Calculated properties

DFT (PBEsol) gives Ga2AlN3 (P63mc) a relative energy vs. the P3m1 ordering with 17% heteroatomic pairs of 1.039 meV per atom.
GFN1-xTB (tight binding) gives GaAlAs2 (gallium aluminum arsenide) (P3m1) (ordered P3m1 structure with 33% unlike-atom pairs) a relative energy vs. the P3m1 ordering with 17% heteroatomic pairs of -8.280 meV per atom.
DFT (r2SCAN) gives MgZnO2 (P3m1) (P3m1 order with 33% unlike pairs) (remark: doubtful: it includes the strain energy of another functional's geometry) a relative energy vs. the P3m1 ordering with 17% heteroatomic pairs of -1.824 meV per atom.
PBEsol+D3 gives In2PAs (P3m1) (ordered P3m1 structure with 33% unlike-atom pairs) (remark: doubtful: it includes the strain energy of another functional's geometry) a relative energy vs. the P3m1 ordering with 17% heteroatomic pairs of 0.222 meV per atom.